Simulation summary

PBE+U run on LiCuNiF4 (#74) finished: lattice parameter a = 5.720 Å, b = 6.197 Å, lattice parameter c = 9.256 Å
DFT (PBEsol) run on Ti6Ni7Ga16 (#225), at 4.5 GPa finished: lattice parameter a = 11.59 Å, ρ = 7.729 g/cm^3, average distance from each atom to its closest neighbor = 2.445 Å, distance from nickel to the closest atom in its first coordination shell = 2.386 Å, maximum distance from Ni to its first-shell neighbors = 2.528 Å, volume change = -2.976 %
DFT (PBE) run on ordered Si0.5Sn0.5 (#166) finished: lattice parameter a = 4.228 Å, lattice parameter c = 21.50 Å, ρ = 4.394 g/cm^3, average distance from each atom to its closest neighbor = 2.572 Å, closest interatomic contact involving tin = 2.619 Å
DFT (PBEsol) run on HgZnS2 (P3m1) finished: lattice parameter a = 3.953 Å, lattice parameter c = 13.14 Å, ρ = 6.162 g/cm^3, average distance from each atom to its closest neighbor = 2.394 Å, distance from sulfur to the closest atom in its first coordination shell = 2.304 Å, maximum distance from S to its first-shell neighbors = 2.518 Å
r2SCAN meta-GGA run on ordered Si1.5Ge0.5C (#8), +0.75% biaxial strain in the (001) plane finished: lattice parameter a = 12.19 Å, b = 3.318 Å, lattice parameter c = 8.254 Å, ρ = 3.748 g/cm^3, average distance from each atom to its closest neighbor = 1.981 Å, distance from silicon to the closest atom in its first coordination shell = 1.876 Å
r2SCAN+D3(BJ) run on Zr3TaSe8 (#10) finished: lattice parameter a = 6.188 Å, b = 3.697 Å, lattice parameter c = 12.84 Å, ρ = 6.141 g/cm^3, average distance from each atom to its closest neighbor = 2.643 Å, angle β between the conventional lattice vectors a and c = 90.04 degrees
r2SCAN meta-GGA run on HfMo2N3 (#12), -0.8% uniaxial strain along [010] finished: lattice parameter a = 12.50 Å, b = 2.932 Å, lattice parameter c = 7.646 Å, ρ = 10.80 g/cm^3, average distance from each atom to its closest neighbor = 2.187 Å, distance from hafnium to the closest atom in its first coordination shell = 2.186 Å
DFT (PBEsol) run on SrSc2HfO6 (#44), +1.5% biaxial strain in the (001) plane finished: lattice parameter a = 5.839 Å, b = 8.051 Å, lattice parameter c = 5.417 Å, ρ = 5.895 g/cm^3, average distance from each atom to its closest neighbor = 2.067 Å, distance from hafnium to the closest atom in its first coordination shell = 1.999 Å